Calculations on indium cobalt vanadium oxide (In3Co3V2O14) in Cm with PBE+U yield a volume per atom of 14 Å³ per atom.
Calculations on Ti8MoWIr6 in I4/mmm with vdW-DF3-opt1 yield a volume per atom of 15 Å³ per atom.
With hybrid DFT (HSE06), we obtain for strontium platinum silicide (Sr2Pt6Si) in C2/m (-1.5% uniaxial strain along [100]) a volume per atom of 18 Å³ per atom.
With hybrid DFT (HSE06), we obtain for Mg3Au4Ga intermetallic in P4/mmm a volume per atom of 18 Å³ per atom.